At the DFT-r2SCAN level, C at the asymmetric 61.9° grain boundary (1 -5 5)/(-7 -1 1) (Σ17) in bcc Mo (lowest arrangement found, 2.82 solute atoms per nm²) (remark: not checked against measurements) shows a segregation energy from its most stable site in bulk Mo (negative if bound) (mean per solute atom) of -2.28 eV.